With PET-OMat-S (machine-learned potential), we obtain for a N dopant on a C site (NC) in 3C-SiC (1 out of 16) an energy of substitution of -1.26 eV.

Calculations on a neutral In vacancy defect (VIn) (next to 3 As and 1 Sb) in GaIn2As2Sb (space group #156) (24-atom host supercell, chemical potentials taken from the elemental phases) with revPBE (remark: doubtful: it includes the strain energy of another functional's geometry) yield an energy of formation of 1.83 eV.